Simulation summary

PBEsol ΔSCF on r2SCAN+rVV10 geometries predicts that an N atom (in NH; bonded to H, and to 3 Cu of the surface) of the adsorbed product of the step NH2* → NH* + H* (earlier: NH2 is adsorbed alone) on pristine copper (111) substrate (adsorbate coverage of 1.14 per nm²) (remark: not checked against measurements; the product may have lower forms) has a XPS chemical shift of N 1s vs. N bonded to 3 H in NH3(g) (adsorbate-free surface work function added) of -3.97 eV.
r2SCAN ΔSCF on r2SCAN+rVV10 geometries gives a surface N atom (bonded to H and Al, and to W of the adsorbate; 0.2 Å above the adsorbate-free surface's top heavy atom) beside intact adsorbed WF6 on AlN (10-10) face with all top aluminum sites singly occupied by NH2 and all top nitrogen sites singly occupied by hydrogen (adsorbate coverage of 1.08 per nm²) (remark: its lab check passed, but had no case like this; at best metastable, as a reacted form is lower; a bond of the surface opens) a N 1s core-level binding energy (CLBE, from the surface's pre-adsorption vacuum level, aligned to one measured peak) of 401.37 eV, a N 1s binding energy shift relative to the substrate peak of 0.50 eV, an initial-state component of the N 1s binding energy shift with respect to the substrate line of 0.25 eV and a final-state contribution to the N 1s core-level shift relative to the substrate peak of 0.25 eV.
r²SCAN predicts that the recoil ejection of Si from the surface of reconstructed clean β-Si3N4(0001) (primary knock-on atom Si, 0.61 Å deeper than the outermost atom, 4 Si–N bonds to the slab, directed along the normal toward vacuum, 1.50 nm² cell, 0 K) has a mean d_Si-N to the surface prior to the kick of 1.76 angstrom, an initial Bader charge of the Si recoil atom of 3.00 e and an average QTAIM charge of the N atoms directly bonded to it before the impulse of -2.23 e.
TASK predicts that N on O's site with added H near the interface of amorphous Al2O3 on amorphous In3GaZn2O8 (2.4 Å into the amorphous In3GaZn2O8 from interface 1) (remark: one site in one model; shallow levels aren't counted; the passivant doesn't stay bonded at the defect; includes a wider rearrangement of the stack; a more oxidized form may be more stable; its depth differs with its charge) has a stable defect charge at EF − EV = 0, with EV that of a-In3GaZn2O8 of 6 e and a charge state of lowest formation energy at the conduction band minimum of amorphous In3GaZn2O8 of 0.00 e.
r²SCAN predicts that F trapped at a vacancy of Nb in hexagonal niobium diboride [P6/mmm] (1 B neighboring F, with off-lattice displacement of host B) (remark: the real crystal is probably full of vacancies, unlike this ideal one) has a partial charge on fluorine from Bader analysis of -0.94 e and a volume of the F atom's Bader basin of 8.3 Å^3.
rev-vdW-DF2 gives Mo((CH3)3CN)2(N(CH3)2)2 adsorbed on Si-terminated tetragonal MoSi2(112) precovered with 3.6 I per nm² (cell cross-section 1.65 nm^2) (remark: this method missed its lab check on clean surfaces; it binds differently on the clean surface) a weakening of adsorption relative to the clean surface (positive if weaker) of 0.45 eV.
r²SCAN predicts that one N atom replacing one O atom in amorphous Ga-Zn oxide (Ga:Zn atomic ratio 1:1) (charge +1, as N bonded to an O, with O bonded to Zn at 2.00 Å, Zn at 2.12 Å, Zn at 2.22 Å, Zn at 2.44 Å, and N bonded to Ga at 1.91 Å, Ga at 2.06 Å, Zn at 2.06 Å) (remark: a learned potential made the glass; the holes would rather be in the valence band) has an O–N bond length of 1.560 angstrom, a highest harmonic LVM wavenumber of the defect in a rigid host of 738 1/cm, a Bader effective charge of that O of -0.88 e and a Bader effective charge of that N of -0.93 e.
r²SCAN predicts that an O atom (bonded to 3 In and 1 Zn; 3.50 Å from the defect) at an O vacancy holding one H (charge -1; as H on metal; the missing O was bonded to 3 In and 1 Zn; nearest metals In at 1.6 Å, In at 2.0 Å, Zn at 2.3 Å, In at 2.7 Å and In at 3.6 Å) in amorphous indium-zinc oxide (1:3 In:Zn) (remark: such values missed their lab check; a learned potential made the glass; it may ionize in a larger cell; metals trap two of the electrons, and in HSE06 such forms are almost never as stable as charge +1) has an electric quadrupole coupling constant C_Q of the O-17 nucleus of -1.89 MHz and a quadrupolar asymmetry parameter ηQ of 0.51.
HSE06 on r2SCAN geometries predicts that an O atom (bonded to 1 In and 2 Ga at 1.87 to 2.37 Å) in amorphous indium-gallium oxide (2:1 In:Ga) (pristine, quenched model 5) (remark: such values missed their lab check; a learned potential made the glass) has an electric quadrupole coupling constant C_Q of the O-17 nucleus of 6.13 MHz.
r2SCAN-D4/SMD//B3LYP-D4 with no outer waters predicts that the aqueous conversion of [Cu(C6H8N3O2)(H2O)4]⁺ (octahedral, doublet, ligand bound by 1 amine N and 1 ring N, protonated at ring N) to [Cu(C6H8N3O2)(H2O)3]⁺ (square pyramidal, doublet, ligand bound by 1 amine N and 1 ring N, protonated at ring N) (balanced by liquid water; ligand, in any protonation state: L-histidinate) (remark: not checked against measurements) has a ΔG⦵ at 25 °C of 4.2 kJ/mol.
r2SCAN + transition-state theory predicts that hydrogen interstitial defect in a-In-Si-O, In/Si = 14/1 (N = 152 atoms, sample 2) (remark: a learned potential made the glass; the activation energy is too high, to judge by measurements on In-Ga-Zn oxides) has a log10 D (cm²/s) at 100 °C, q = +1 of -17.1, a log10 D (cm²/s) at 200 °C, q = +1 of -13.9, a log10 D (cm²/s) at 300 °C, q = +1 of -11.9 and a log10 D (cm²/s) at 400 °C, q = +1 of -10.4.
rev-vdW-DF2//r2SCAN+rVV10 gives the etch step SF4(g) → F (on 2 Sr) + F (on 3 Sr and 1 Ti) + SF2 (on 2 O and 2 Sr), with the surface's Ti-O, Sr-O and Sr-O parted (SF4 breaking its S-F bond) on pristine SrO-terminated (001) facet of SrTiO3 in its tetragonal phase (1.21 nm^2 surface supercell) (remark: not checked against measurements) a reaction energy relative to the separated reactants of -4.64 eV.